First-principles data

Within optB88-vdW, a neutral vacant scandium site (VSc) (site 3 of 3) in Sc2GeO5 (C2/c, no. 15) (48-atom cell, chemical potentials of the pure elements) (remark: doubtful: it includes the strain energy of another functional's geometry) is found to have a defect formation energy of 15.3 eV.
the VP4 (001) surface (C2/c, no. 15) (slab thickness = 8.1 Å) was studied in DFT (r2SCAN), where its surface energy equals 1.0 J/m2.
the Zn5NbHf4 (101) surface (P4/mmm, no. 123) (slab thickness = 6.5 Å) was studied in DFT (PBEsol), where its density of states within about 0.2 eV of the Fermi level equals 1.044 states/eV per atom.
A neutral silicon antisite on the cobalt site (SiCo) (5-fold site) in Co3Zr2Si5 (C2/c, no. 15) (40 atoms per supercell) was studied in DFT (r2SCAN), where its density of states within about 0.4 eV of the Fermi level equals 0.304 states/eV per atom, its spin polarisation near the Fermi level equals -2.33 %, its net spin moment of the cell equals 1.562 μB and its largest spin moment on one atom equals 0.506 μB.
Within hybrid DFT (HSE06), a neutral vacant aluminum site (VAl) (13-fold site) in Al6Ga2Ru (P31m, no. 157) (27 atoms per supercell) is found to have a density of states within about 0.4 eV of the Fermi level of 0.243 states/eV per atom.
Within vdW-DF3-opt2, a neutral vacant tantalum site (Va_Ta) in WV3Ta2 (R-3m, no. 166) (24 atoms per supercell) is found to have a density of states within about 0.4 eV of the Fermi level of 1.020 states/eV per atom.
BaSrRu2Te2O12 (C2) was studied in HISS, where its calculated band gap equals 3.2 eV.
Within DFT (r2SCAN), the neutral cesium self-interstitial (Cs_i) in HgCs2I4 (P2_1, no. 4) (28-atom cell, chemical potentials of the pure elements) (remark: doubtful: it includes the strain energy of another functional's geometry) is found to have a defect formation energy of -0.8 eV.